When a carbon atom occupying an aluminum lattice site (CAl) in alpha-Al2O3 (R-3c, no. 167) (charge 0, spin 1/2, about C3 symmetry, nucleus: Al with 6 O at 1.76 to 2.19 Å, 2.95 Å from the atom with the most spin, mean of 3 alike) is calculated with r2SCAN on HSE06 geometries (remark: the sign means little, as η is near 1), the quadrupole coupling eQVzz/h of ²⁷Al is -7.87 MHz.